{"compound": "tetragonal magnesium fluoride", "system": "interstitial W", "method": "DD-RSH-CAM", "remark": "a lower state may be missing; a further charge may be stable; the carriers may be the host's own; a charge may not be stable; this method missed its lab check", "maximum stable charge state, q_max [e]": 6}
{"compound": "zinc-blende ZnTe", "system": "Er on the Zn site", "method": "r2SCAN+rVV10 with HSE06 band edges", "remark": "the carriers may be the host's own; this method missed its lab check", "maximum stable charge state, q_max [e]": 1}
{"compound": "Zn4SeS3", "space_group": "P-43m", "system": "As on the Zn site, atomically ordered alloy", "method": "hybrid DFT (HSE06)", "remark": "a charge may not be stable", "maximum stable charge state, q_max [e]": 3}
{"compound": "MgZn3Se4", "space_group": "P-43m", "system": "interstitial Pt, atomically ordered alloy", "method": "DD-RSH-CAM", "remark": "a lower state may be missing; this method missed its lab check", "maximum stable charge state, q_max [e]": 2, "minimum stable charge state [e]": 0.00}
{"compound": "C-type scandium oxide", "system": "vanadium on the Sc site, at the 24d position, 6 × O at ⟨d⟩ = 2.12 Å", "method": "r2SCAN with HSE06 band edges", "remark": "a further charge may be stable; this method missed its lab check", "maximum stable charge state, q_max [e]": 2, "minimum stable charge state [e]": -1}
{"compound": "Al4Sb3As", "space_group": "P-43m", "system": "interstitial O, atomically ordered alloy", "method": "DD-RSH-CAM", "remark": "a lower state may be missing; a further charge may be stable; this method missed its lab check", "maximum stable charge state, q_max [e]": 1, "minimum stable charge state [e]": -2}
{"compound": "GaAl3P4", "space_group": "P-43m", "system": "interstitial Pd, atomically ordered alloy", "method": "DD-RSH-CAM", "remark": "a lower state may be missing; a further charge may be stable; this method missed its lab check", "maximum stable charge state, q_max [e]": 1, "minimum stable charge state [e]": 0.00}
{"compound": "monoclinic arsenic triselenide", "space_group": "P21/c", "system": "Ni on the As site, occupying 4e with 3 Se neighbours at an average 2.42 Å", "method": "r2SCAN+rVV10 with HSE06 band edges", "remark": "a further charge may be stable; this method missed its lab check", "maximum stable charge state, q_max [e]": 1}